{"compound": "ordered ZnSe0.8Te0.2", "space_group": "I-4m2, no. 119", "system": "ε_biax = -2% in the (100) plane", "method": "SevenNet-0 (machine-learned potential)", "energy relative to the unstrained structure [meV atom⁻¹]": 5.791, "mean in-plane stress σ∥ (positive = tensile) [GPa]": -1.888}
{"compound": "NbSe8W3", "space_group": "Pmm2, no. 25", "system": "ε_biax = -3% in the (010) plane", "method": "DFT (LDA)", "energy relative to the unstrained structure [meV atom⁻¹]": 28.86, "mean in-plane stress σ∥ (positive = tensile) [GPa]": -8.166}
{"compound": "ScIn4GaN6", "space_group": "P3m1", "system": "+0.5% biaxial strain in the (0001) plane", "method": "DFT (LDA)", "energy relative to the unstrained structure [meV atom⁻¹]": 0.500, "mean in-plane stress σ∥ (positive = tensile) [GPa]": 1.260}
{"compound": "ordered CdS0.5Se0.5", "space_group": "P-4m2, no. 115", "system": "ε_biax = +3% in the (110) plane", "method": "DFT (LDA)", "energy relative to the unstrained structure [meV atom⁻¹]": 6.641, "mean in-plane stress σ∥ (positive = tensile) [GPa]": 1.343}
{"compound": "CuAu-I-type GaAs0.5Sb0.5", "system": "ε_biax = +1.2% in the (001) plane", "method": "MACE-MPA-0 (machine-learned potential)", "energy relative to the unstrained structure [meV atom⁻¹]": 1.623, "mean in-plane stress σ∥ (positive = tensile) [GPa]": 0.800}
{"compound": "CaCl2", "space_group": "Fm-3m, no. 225", "system": "under +3.38% shear between [110] and [001]", "method": "SCAN", "energy relative to the unstrained structure [meV atom⁻¹]": -0.025, "shear stress τ [GPa]": 0.221}
{"compound": "ordered In0.25Ga0.25Al0.5As0.5Sb0.5", "space_group": "Pm, no. 6", "system": "(001) biaxial strain, ε∥ = +2.4%, ε⊥ = 0", "method": "DFT (r2SCAN)", "energy relative to the unstrained structure [meV atom⁻¹]": 12.59, "mean in-plane stress σ∥ (positive = tensile) [GPa]": 2.942}
{"compound": "ordered Sc0.5In0.5N", "space_group": "R-3m, no. 166", "system": "(0001) biaxial strain, ε∥ = +1.6%, ε⊥ = 0", "method": "PW91", "energy relative to the unstrained structure [meV atom⁻¹]": 8.720, "mean in-plane stress σ∥ (positive = tensile) [GPa]": 6.770}
{"compound": "Li2OSeZn", "space_group": "P4/mmm, no. 123", "system": "+1.2% [100] uniaxial strain", "method": "PBE+U", "energy relative to the unstrained structure [meV atom⁻¹]": 0.569, "axial stress under uniaxial loading (tensile positive) [GPa]": 1.164}
{"compound": "Sn3SiC4", "space_group": "P-43m", "system": "-0.75% biaxial strain in the (001) plane", "method": "DFT-PBEsol", "energy relative to the unstrained structure [meV atom⁻¹]": 1.361, "mean in-plane stress σ∥ (positive = tensile) [GPa]": -1.967}
{"compound": "Al2NP", "space_group": "R3m, no. 160", "system": "ε_biax = +0.75% in the (0001) plane", "method": "DFT-PBE", "energy relative to the unstrained structure [meV atom⁻¹]": 1.194, "mean in-plane stress σ∥ (positive = tensile) [GPa]": 1.698}
{"compound": "Sb3As", "space_group": "R-3m", "system": "+3% biaxial strain in the (0001) plane, other dimensions held", "method": "DFT-PBE", "energy relative to the unstrained structure [meV atom⁻¹]": 18.42, "mean in-plane stress σ∥ (positive = tensile) [GPa]": 3.093}
{"compound": "ClHOTi", "space_group": "Pmm2, no. 25", "system": "(001) biaxial strain, ε∥ = +1.6%, ε⊥ = 0", "method": "DFT (LDA)", "remark": "doubtful", "energy relative to the unstrained structure [meV atom⁻¹]": 4.800, "mean in-plane stress σ∥ (positive = tensile) [GPa]": 4.123}
{"compound": "ordered Ba0.5Sr0.5TiO3", "space_group": "Fm-3m, no. 225", "system": "ε_biax = +2.4% in the (110) plane", "method": "DFT (LDA)", "energy relative to the unstrained structure [meV atom⁻¹]": 15.88, "mean in-plane stress σ∥ (positive = tensile) [GPa]": 8.859}
{"compound": "cubic O3SrTi", "system": "(001) biaxial strain, ε∥ = +1%, ε⊥ = 0", "method": "DFT-PBE", "energy relative to the unstrained structure [meV atom⁻¹]": 2.743, "mean in-plane stress σ∥ (positive = tensile) [GPa]": 3.862}
{"compound": "ordered In0.5Ga0.5AlO3", "space_group": "R3, no. 146", "system": "ε_biax = -0.8% in the (0001) plane", "method": "PET-OMat-S (machine-learned potential)", "energy relative to the unstrained structure [meV atom⁻¹]": 1.836, "mean in-plane stress σ∥ (positive = tensile) [GPa]": -3.678}
{"compound": "HgPt2Te3", "space_group": "P-3m1, no. 164", "system": "ε_biax = -2% in the (0001) plane", "method": "MACE-MPA-0 (machine-learned potential)", "energy relative to the unstrained structure [meV atom⁻¹]": 6.200, "mean in-plane stress σ∥ (positive = tensile) [GPa]": -1.837}
{"compound": "tetradymite-type Sb2SeTe2", "space_group": "R-3m, no. 166", "system": "uniaxially strained by +3.6% along [0001], zero transverse strain", "method": "PBE+D3(BJ)", "energy relative to the unstrained structure [meV atom⁻¹]": 4.745, "axial stress under uniaxial loading (tensile positive) [GPa]": 1.302}
{"compound": "ordered Sn0.25Ge0.25Si0.5O2", "space_group": "P2/m, no. 10", "system": "+2% [010] uniaxial strain", "method": "SevenNet-0 (machine-learned potential)", "energy relative to the unstrained structure [meV atom⁻¹]": 4.288, "axial stress under uniaxial loading (tensile positive) [GPa]": 7.025}
{"compound": "GeSb2SeTe3", "system": "sheet, +1.2% uniaxial strain in its plane, at right angles to a shortest lattice vector", "method": "DFT-PBEsol", "energy relative to the unstrained structure [meV atom⁻¹]": 0.806, "uniaxial stress (tension positive) [N/m]": 0.995}
{"compound": "ordered CdSe0.5Te0.5", "space_group": "R3m, no. 160", "system": "ε_biax = +3% in the (0001) plane", "method": "bond-order (force field)", "energy relative to the unstrained structure [meV atom⁻¹]": 13.84, "mean in-plane stress σ∥ (positive = tensile) [GPa]": 2.311}
{"compound": "Ga5Lu3Ni", "space_group": "P-62m, no. 189", "system": "-1% [0001] uniaxial strain", "method": "MACE-MPA-0 (machine-learned potential)", "energy relative to the unstrained structure [meV atom⁻¹]": 0.641, "axial stress under uniaxial loading (tensile positive) [GPa]": -1.106}
{"compound": "PbSi6Sn", "space_group": "R3m, no. 160", "system": "ε_biax = -1.5% in the (0001) plane", "method": "PET-MAD-S 1.6 (machine-learned potential)", "energy relative to the unstrained structure [meV atom⁻¹]": 5.343, "mean in-plane stress σ∥ (positive = tensile) [GPa]": -2.388}
{"compound": "In6AlGaS8", "space_group": "Amm2", "system": "-1.2% biaxial strain in the (010) plane", "method": "MACE-MPA-0 (machine-learned potential)", "energy relative to the unstrained structure [meV atom⁻¹]": 1.275, "mean in-plane stress σ∥ (positive = tensile) [GPa]": -0.630}
{"compound": "CN3Zr4", "space_group": "Cmmm, no. 65", "system": "ε_biax = +1.5% in the (001) plane", "method": "MACE-MPA-0 (machine-learned potential)", "energy relative to the unstrained structure [meV atom⁻¹]": 8.438, "mean in-plane stress σ∥ (positive = tensile) [GPa]": 7.119}
{"compound": "zinc-blende SZn", "system": "+1.5% [111] uniaxial strain", "method": "DFT-PBEsol", "energy relative to the unstrained structure [meV atom⁻¹]": 1.490, "axial stress under uniaxial loading (tensile positive) [GPa]": 1.818}
{"compound": "ordered Si0.5Ge0.25Sn0.25", "space_group": "P3m1, no. 156", "system": "+0.75% [11-20] uniaxial strain", "method": "PET-OMAD-S (machine-learned potential)", "energy relative to the unstrained structure [meV atom⁻¹]": 0.370, "axial stress under uniaxial loading (tensile positive) [GPa]": 0.665}
{"compound": "CdO4SnZn", "space_group": "Pmma, no. 51", "system": "ε_biax = +1.6% in the (001) plane", "method": "DFT-PBE", "energy relative to the unstrained structure [meV atom⁻¹]": 3.572, "mean in-plane stress σ∥ (positive = tensile) [GPa]": 2.728}
{"compound": "GeRu", "space_group": "Pm-3m, no. 221", "system": "+2.4% [001] uniaxial strain", "method": "DFT-PBE", "energy relative to the unstrained structure [meV atom⁻¹]": 7.894, "axial stress under uniaxial loading (tensile positive) [GPa]": 7.263}
{"compound": "O4Sn3Zn", "space_group": "Pmm2, no. 25", "system": "ε_biax = -0.75% in the (001) plane", "method": "PBE+D3(BJ)", "energy relative to the unstrained structure [meV atom⁻¹]": 1.100, "mean in-plane stress σ∥ (positive = tensile) [GPa]": -1.138}
{"compound": "C8Hf2Ta3V3", "space_group": "Pm, no. 6", "system": "(100) biaxial strain, ε∥ = +3%, ε⊥ = 0", "method": "DFT-PBE", "remark": "doubtful", "energy relative to the unstrained structure [meV atom⁻¹]": 38.34}
{"compound": "Ba3O9Ru2Zr", "space_group": "P6_3/mmc, no. 194", "system": "ε_biax = -3.6% in the (0001) plane", "method": "PET-OMAD-S (machine-learned potential)", "energy relative to the unstrained structure [meV atom⁻¹]": 29.39, "mean in-plane stress σ∥ (positive = tensile) [GPa]": -10.13}